DFT results

InP (F-43m), slip by 1/6[11-2] on (111), in the glide set, under 3% tensile strain along the plane's normal, counting the work against that constant stress / LDA on r²SCAN geometries (remark: not checked against measurements) / unstable stacking fault energy γ_usf with relaxation only normal to the slip plane: 1063 mJ/m² / generalized stacking fault energy (GSFE) at the end of the slip path, relaxed only normal to the fault plane: 23.3 mJ/m²
cubic TaC (Fm-3m), 1/2[1-10](110) slip / LDA on r²SCAN geometries (remark: not checked against measurements) / unstable stacking fault energy γ_usf with relaxation only normal to the slip plane: 1855 mJ/m²